First-principles data

Al2HfO5 (Cmcm) was studied in r²SCAN, where its formation enthalpy equals -3.4 eV per atom.